Simulation summary

PBEsol+DMFT gives NiPd5Mn6 (space group Immm) (remark: not the ground state) a theoretical electronic band gap of 0.0 eV.

HSE12 predicts that AuAl3In2Se8 (space group P-4) (on the lattice of AgAl3In2Se8) has a theoretical electronic band gap of 1.7 eV.

PBEsol+D3(BJ) gives Ba2Si3O8 (space group P21) a theoretical electronic band gap of 4.7 eV.

DD-RSH-CAM gives NbCrSrBaO6 (space group F-43m) (AFM, alternating (111) planes) a theoretical electronic band gap of 5.1 eV.

HSE06 gives Cd2Ni3Pt3 (space group Pmmm) (spin-unpolarized) a theoretical electronic band gap of 0.0 eV.

HSE06 predicts that ScAsO4 (space group P21/c) has a theoretical electronic band gap of 3.8 eV.

Experimentally, unstrained BaB2O4 (β, R3c) has a band gap of 6.24 eV (single crystal, 298 K, indirect, optical absorption edge). HSE06 predicts that beta-BBO (BaB2O4) (uniaxial strain ε = +1% along [0001]) has a theoretical electronic band gap of 6.6 eV.

HSE06 gives Co2Cr2VNb3 (space group Pmm2) a theoretical electronic band gap of 0.0 eV.

HSE06+D3 gives Bi4As2Se3 (space group P-3m1) a theoretical electronic band gap of 0.7 eV.

GW (G0W0@HSE06) predicts that Ge4Zn2O4Br3Cl (space group P1) (at 8 GPa) has a theoretical electronic band gap of 3.2 eV.

LDA predicts that Zn4Ba3Ge2 (space group C2/m) has a theoretical electronic band gap of 0.0 eV.

TM gives ordered Sn0.6Ge0.4 (space group Cm) a theoretical electronic band gap of 0.0 eV.

BEEF-vdW gives RhRu (space group Pmma) a theoretical electronic band gap of 0.0 eV.

rMS-RPBEl gives SrTiH4 (space group R-3m) a theoretical electronic band gap of 0.0 eV.

HSE06 predicts that ScGeNO2 (space group I212121) has a theoretical electronic band gap of 2.7 eV.

WC predicts that Sr3BaO3 (space group Ima2) has a theoretical electronic band gap of 0.3 eV.